Computed values

[BEEF-vdW] MnYMg₁₄ (space group P6̄m2, No. 187): average DOS within approximately ±0.4 eV of the Fermi level = 0.567 states/eV per atom, spin polarization P close to the Fermi level = -14.57 %, largest local spin magnetic moment μ_spin = 3.872 Bohr magnetons